{"formula": "HfSiO₄ in non-crystalline form", "case": "reaction Hf-O + NH3 → Hf-NH2 + H-O of one molecule with one Hf-O bond, at one 1.97 Å bond picked for a low transition state and for a low product, with the attacked Hf bonded to 6 O, and the leaving O to 2 Hf at an angle of 107° to the bond, with the molecule beside it, before it reacts", "xc": "r2SCAN+rVV10", "remark": "a learned potential made the glass; other bonds change too", "Bader charge of the attacked Hf [e]": 2.63, "Bader charge of the leaving O [e]": -1.20, "Bader charge of the molecule's N [e]": -1.30, "Bader charge of the transferred H [e]": 0.42}
{"formula": "HfO₂ in non-crystalline form", "case": "reaction Hf-O + H2 → Hf-H + H-O of one molecule with one Hf-O bond, at one 1.91 Å bond picked for a low product, with the attacked Hf bonded to 6 O, and the leaving O to 2 Hf at an angle of 140° to the bond, in the product", "xc": "r2SCAN+rVV10", "remark": "a learned potential made the glass; the attacked bond doesn't fully break", "Bader charge of the attacked Hf [e]": 2.60, "Bader charge of the leaving O [e]": -1.31, "Bader charge of the molecule's attacking H [e]": -0.56, "Bader charge of the transferred H [e]": 0.67}